{"compound": "rhombohedral Ge5Si8C", "space_group": "R3m, #160", "system": "-2% biaxial strain in the (0001) plane", "method": "r2SCAN+rVV10", "mean density of states in a window of roughly ±0.4 eV centred on E_F [states/eV per atom]": 0.073}
{"compound": "tetragonal Sr2TiPt4Ga3", "space_group": "P-4m2, #115", "method": "DFT (PBEsol)", "density [g cm⁻³]": 10.47, "mean nearest-neighbour distance [Å]": 2.686, "a-axis length [Å]": 4.164, "c [Å]": 11.10, "⟨d⟩ from the Ti site to its 8 NNs [Å]": 2.764}
{"compound": "monoclinic Pb3Se4", "space_group": "C2/m, #12", "method": "PET-OMAD-S (machine-learned potential)", "formation enthalpy [eV per atom]": -0.29}
{"compound": "trigonal IrTeBr", "space_group": "P3m1, #156", "method": "vdW-DF", "formation enthalpy [eV per atom]": -0.27}